Task: estimate the r²SCAN+rVV10 result for SnICl (Imma).
Answer: density 4.20 g/cc, energy above the lowest-energy combination of other phases 92 meV per atom and crystal binding energy relative to isolated atoms 2.87 eV per atom

Task: estimate the DFT-r2SCAN result for NaBiTi₂O₆ (Pmm2).
Answer: density 5.66 g/cc, energy above the lowest-energy combination of other phases 1 meV per atom and crystal binding energy relative to isolated atoms 5.63 eV per atom
Measurements on Na0.5Bi0.5TiO3 (alloy, rhombohedral perovskite, R3c) find a density of 6.01 g/cm³ (ceramic, X-ray density, powder XRD Rietveld).

Task: estimate the DFT-PBEsol result for CuZnGe (F4̄3m).
Answer: density 7.26 g/cc and electronic density of states at the Fermi level N(E_F) 0.30 per eV per atom

Q: What does DFT-r2SCAN give for NiAs-type CoSb (P6₃/mmc)?
A: The density is 9.08 g/cc and the electronic density of states at the Fermi level N(E_F) is 0.60 per eV per atom.
Experimentally, it has a density of 8.8 g/cm³.

Q: What does rev-vdW-DF2 give for GaGeTe (R-3m)?
A: The density is 5.28 g/cc, the energy above the lowest-energy combination of other phases is 2 meV per atom and the electronic density of states at the Fermi level N(E_F) is 0.01 per eV per atom.
Experimentally, it has a density of 5.3 g/cm³ (rhombohedral, directly measured, below X-ray density).

Task: estimate the DFT-r2SCAN result for zinc-blende GaP (F4̄3m).
Answer: density 4.13 g/cc, energy above the lowest-energy combination of other phases -459 meV per atom and crystal binding energy relative to isolated atoms 3.64 eV per atom
In experiments on it, the density is 4.13 g/cm³ (theoretical density) and the cohesive energy is 163 kcal/mol.

Task: estimate the DFT-r2SCAN result for KAu5 (P6/mmm).
Answer: density 13.25 g/cc, energy above the lowest-energy combination of other phases -43 meV per atom, crystal binding energy relative to isolated atoms 3.24 eV per atom and electronic density of states at the Fermi level N(E_F) 0.22 per eV per atom

Task: estimate the DFT-r2SCAN result for Nb₂CS MAX phase.
Answer: density 6.91 g/cc, energy above the lowest-energy combination of other phases 17 meV per atom, crystal binding energy relative to isolated atoms 6.80 eV per atom and electronic density of states at the Fermi level N(E_F) 0.44 per eV per atom

Task: estimate the DFT-r2SCAN result for ScMgPt₂ (Fm3̄m).
Answer: density 11.45 g/cc, energy above the lowest-energy combination of other phases 13 meV per atom, crystal binding energy relative to isolated atoms 5.40 eV per atom and electronic density of states at the Fermi level N(E_F) 0.48 per eV per atom

Task: estimate the DFT-r2SCAN result for ScBeAlSi₂ (P3m1).
Answer: density 2.65 g/cc, energy above the lowest-energy combination of other phases 130 meV per atom, crystal binding energy relative to isolated atoms 4.41 eV per atom and electronic density of states at the Fermi level N(E_F) 0.18 per eV per atom

Task: estimate the r²SCAN+D4 result for NbSeBr₃ (P6₃/m).
Answer: density 3.64 g/cc and energy above the lowest-energy combination of other phases 190 meV per atom

Q: What does DFT-r2SCAN give for NdTaO4 (P21/c)?
A: The density is 8.13 g/cc and the energy above the lowest-energy combination of other phases is 17 meV per atom.

Task: estimate the DFT-r2SCAN result for PtBeZn (F-43m).
Answer: density 9.86 g/cc, energy above the lowest-energy combination of other phases 333 meV per atom, crystal binding energy relative to isolated atoms 3.91 eV per atom and electronic density of states at the Fermi level N(E_F) 0.28 per eV per atom

Task: estimate the r²SCAN+rVV10 result for vacancy-ordered double perovskite K₂TiCl₆ (Fm3̄m).
Answer: density 2.48 g/cc, energy above the lowest-energy combination of other phases -80 meV per atom and crystal binding energy relative to isolated atoms 3.78 eV per atom
In experiments on it, the density is 2.4 g/cm³ (298 K).

Task: estimate the r²SCAN+rVV10 result for Ba₂SbI (P6₃/mmc).
Answer: density 4.76 g/cc and crystal binding energy relative to isolated atoms 3.83 eV per atom

Task: estimate the DFT-r2SCAN result for InGaUO₆ (P312).
Answer: density 7.90 g/cc, energy above the lowest-energy combination of other phases 60 meV per atom and crystal binding energy relative to isolated atoms 5.56 eV per atom

Q: What does DFT-r2SCAN give for LaRhN (P4₂/mmc)?
A: The density is 7.87 g/cc, the energy above the lowest-energy combination of other phases is 1 meV per atom, the crystal binding energy relative to isolated atoms is 5.73 eV per atom and the electronic density of states at the Fermi level N(E_F) is 0.31 per eV per atom.

Task: estimate the DFT-r2SCAN result for LiZr₅Sb₃ (P6₃/mcm).
Answer: density 7.28 g/cc, energy above the lowest-energy combination of other phases 96 meV per atom, crystal binding energy relative to isolated atoms 4.85 eV per atom and electronic density of states at the Fermi level N(E_F) 0.62 per eV per atom

Q: What does DFT-r2SCAN give for HgGa₂Te₄ (Pc)?
A: The density is 6.16 g/cc, the energy above the lowest-energy combination of other phases is 6 meV per atom and the crystal binding energy relative to isolated atoms is 2.54 eV per atom.
In the lab, HgGa2Te4 (tetragonal defect chalcopyrite type, I-4) shows a density of 6.481 g/cm³ (X-ray density).

Task: estimate the r²SCAN+rVV10 result for Be(N₃)Cl (P2/c).
Answer: density 1.99 g/cc and crystal binding energy relative to isolated atoms 4.37 eV per atom

Q: What does r²SCAN+rVV10 give for HfS₂ (R3̄m)?
A: The density is 5.87 g/cc, the energy above the lowest-energy combination of other phases is 7 meV per atom and the crystal binding energy relative to isolated atoms is 6.08 eV per atom.
When HfS2 (hexagonal, P-3m1) is measured, the density is 6.03 g/cm³ (theoretical density).

Task: estimate the DFT-r2SCAN result for AlSb (F4̄3m).
Answer: density 4.19 g/cc, energy above the lowest-energy combination of other phases -270 meV per atom and crystal binding energy relative to isolated atoms 3.34 eV per atom
Measurements on AlSb (F-43m) find a density of 4.22 g/cm³ (zincblende) and a cohesive energy of 694 kJ/mol (zincblende, 298 K, atomization enthalpy from thermochemical data).

Task: estimate the r²SCAN+rVV10 result for Hg₃Ta₂O₂F₈ (C2/m).
Answer: density 6.56 g/cc and crystal binding energy relative to isolated atoms 4.75 eV per atom

Q: What does DFT-r2SCAN give for SrPt (P63/mmc)?
A: The density is 8.53 g/cc, the energy above the lowest-energy combination of other phases is -17 meV per atom, the crystal binding energy relative to isolated atoms is 4.64 eV per atom and the electronic density of states at the Fermi level N(E_F) is 0.31 per eV per atom.